Calculated properties

Calculations on monoclinic AgGa2Zn8 in No. 12 with r2SCAN meta-GGA yield a cell volume per atom of 16.1 A^3/atom.
Calculations on triclinic Cl4NV in No. 2 with r2SCAN+U+rVV10 yield a cell volume per atom of 22.4 A^3/atom.